Computed values

SmPd2Pb (space group Pmma), (001) face / BEEF-vdW, on RPBE's structures / adsorption energy ΔE_ads of CH3 calculated with the BEEF-vdW functional: 0.62 eV